Task: estimate the HISS result for TlHTe [#2].
Answer: theoretical band gap 1.10 eV

Task: estimate the r²SCAN result for Pt<sub>2</sub>Al<sub>3</sub> [#164].
Answer: lowest optical phonon at the zone centre (negative if imaginary) 112.5 cm⁻¹

Task: estimate the r²SCAN result for AlBNP [#26].
Answer: theoretical band gap 1.10 eV

Task: estimate the PBEsol result for Zn<sub>6</sub>S<sub>3</sub>Se<sub>2</sub>Te [#115].
Answer: volume 21.6 Å³/atom

Q: What does PBEsol give for ZnGaSnBi2Sb [Imm2]?
A: The highest zone-centre vibration of the computed cell is 198.7 cm⁻¹ and the energy of mixing from ZnGaSnSb3 and ZnGaSnBi3 in the Imm2 structure is -2.672 meV/atom.

Q: What does r²SCAN give for Ba2ZrMnO6 [Fm-3m] (remark: not the ground state)?
A: The lattice constant a is 8.075 Å, the density is 6.520 g/cm³ and the mean distance to the nearest neighbour is 2.135 Å.

Task: estimate the WC result for YScCuIn [F-43m].
Answer: theoretical band gap 0.00 eV

Q: What does rVV10 give for ZrGaAl<sub>2</sub> [#139] (remark: without LO-TO splitting)?
A: The top optical phonon is 289 cm-1.

Task: estimate the PET-OMat-S (machine-learned potential) result for Li2MgZnN2 [R3m].
Answer: volume 10.2 Å³/atom

Task: estimate the optB86b-vdW result for PdV<sub>2</sub>O<sub>6</sub> [#12] (remark: doubtful: it includes the strain energy of another functional's geometry).
Answer: energy of formation -2.03 eV/atom

Q: What does r²SCAN give for Ge<sub>4</sub>S<sub>7</sub>O [#1]?
A: The mean electron mass is 0.93 m_e.

Task: estimate the r²SCAN result for GaAl<sub>2</sub>N<sub>3</sub> [#156] (+2% biaxial strain parallel to (0001)).
Answer: energy relative to the unstrained cell 12.63 meV/atom and mean in-plane stress, positive in tension 9.348 GPa